Simulation summary

GaAl5N5P (space group Cm), neutral Al vacancy (site 2 of 5), 36-atom cell, from the pure elements by PBEsol → formation energy E<sub>f</sub> 2.31 eV
B1 Mg1 Rh3 (space group Amm2), neutral B self-interstitial, 30-atom cell, from the pure elements by PBEsol → formation energy E<sub>f</sub> 0.01 eV
Bi1 In2 Sb1 Te4 (space group P2/m), neutral missing In atom (site 2 of 2), 32-atom cell, from the pure elements by r2SCAN (remark: doubtful) → formation energy E<sub>f</sub> 0.10 eV
NbOBrI2 (space group C2), neutral I vacancy (site 1 of 2), 30-atom cell, from the pure elements by optPBE-vdW (remark: doubtful: it includes the strain energy of another functional's geometry) → formation energy E<sub>f</sub> 1.72 eV
Cd3 Hg1 Te4 (space group Pmm2), neutral missing Te atom (next to 2 Cd and 2 Hg), 32-atom cell, from the pure elements by r2SCAN+SOC (remark: doubtful: it includes the strain energy of another functional's geometry) → formation energy E<sub>f</sub> 2.12 eV
CBiO3, neutral C vacancy in a sheet, 40-atom cell, from the pure elements by r2SCAN+D4 → formation energy E<sub>f</sub> 8.46 eV
As3 In4 N1 (space group Amm2), neutral In on the As site (site 1 of 2), 32-atom cell, from the pure elements by PBEsol → formation energy E<sub>f</sub> 1.30 eV
Hf1 W1 Zn4 (space group F-43m), neutral missing W atom, 24-atom cell, from the pure elements by PBEsol → formation energy E<sub>f</sub> 1.37 eV